Task: estimate the DFT-PBEsol result for CoPt2Pd(11-20) in #166 (6.8-Å-thick slab).
Answer: electron work function 4.87 eV

Q: What does WC give for Ba4TeI4(010) in #12 (4.9-Å-thick slab)?
A: The electron work function is 1.69 eV.

Q: What does DFT-r2SCAN give for a (110) film of TiRuIrAl (about 11 Å thick, with In for the outermost Al)?
A: The electron work function is 4.41 eV.

Task: estimate the DFT-HSE06 result for the (110) surface of ZrTa4C5 in I4/mmm (9.0 Å film).
Answer: electron work function 3.33 eV
In experiments on Ta0.8Zr0.2C (alloy), the work function is 4.01 eV (polycrystal, 1800 K, effective work function for A = 120 A/cm2/K2, vacuum hot-pressed, thermionic emission).

Q: What does DFT (LDA) give for the (11-20) surface of CaPtAs in P-6m2 (6.3 Å film)?
A: The electron work function is 3.89 eV.

Q: What does DFT-r2SCAN give for La6Te3SeS2(010) in #12 (12.9-Å-thick slab)?
A: The electron work function is 2.36 eV.

Q: What does BEEF-vdW give for Ag2CuSbSe4(100) in #121 (14.3-Å-thick slab)?
A: The electron work function is 5.17 eV.

Task: estimate the DFT-HSE06 result for MgGa2Al2(100) in #139 (8.2-Å-thick slab).
Answer: electron work function 4.36 eV

Task: estimate the optPBE-vdW result for W3GaAl3Ge2(001) in #5 (13.3-Å-thick slab).
Answer: electron work function 4.49 eV

Task: estimate the DFT-PBEsol result for Sc6RhAs2(10-10) in #189 (19.0-Å-thick slab).
Answer: electron work function 3.04 eV

Task: estimate the HISS result for Ru4PdSi5(110) in #123 (6.2-Å-thick slab).
Answer: electron work function 4.97 eV

Task: estimate the N12 result for a (110) film of BaSr2Zn (about 8 Å thick (on the ordered crystal's own axes), with Ca for the outermost Ba).
Answer: electron work function 2.44 eV

Task: estimate the DFT-HSE06 result for MnCo3B2(110) in #42 (5.4-Å-thick slab).
Answer: electron work function 4.11 eV

Task: estimate the BLYP result for WRu2Zn(110) in #225 (8.6-Å-thick slab).
Answer: electron work function 4.07 eV

Q: What does DFT-r2SCAN give for CuIn2AsSe2(100) in #119 (6.3-Å-thick slab)?
A: The electron work function is 4.55 eV.

Task: estimate the DFT-r2SCAN result for TiAgAl2(100) in #119 (7.8-Å-thick slab).
Answer: electron work function 4.19 eV

Q: What does DFT-HSE06 give for SrFe2P2(101) in #139 (3.6-Å-thick slab) (remark: doubtful)?
A: The electron work function is 4.39 eV.

Q: What does DFT-r2SCAN give for BaAu5(10-10) in #191 (8.0-Å-thick slab)?
A: The electron work function is 4.38 eV.

Q: What does DFT-PBEsol give for the (100) surface of YMnGe in P4/nmm (11.8 Å film)?
A: The electron work function is 3.58 eV.

Task: estimate the r²SCAN+SOC result for TaNb2C3(100) in #129 (9.4-Å-thick slab).
Answer: electron work function 3.80 eV

Q: What does mBEEF give for the (100) surface of Ag2Te2Se in C2/m (3.5 Å film)?
A: The electron work function is 5.24 eV.

Q: What does DFT-HSE06 give for the (100) surface of TaIrZn2 in I-4m2 (10.4 Å film)?
A: The electron work function is 4.72 eV.

Q: What does DFT-PBEsol give for the (010) surface of PtAuAg2 in C2/m (8.5 Å film)?
A: The electron work function is 4.78 eV.

Task: estimate the LDA+SOC result for a film with its surfaces parallel to the (0001) planes of CaY3 (~11 Å thick ({0001} of the parent hexagonal lattice), outermost Ca replaced by Mg).
Answer: electron work function 3.39 eV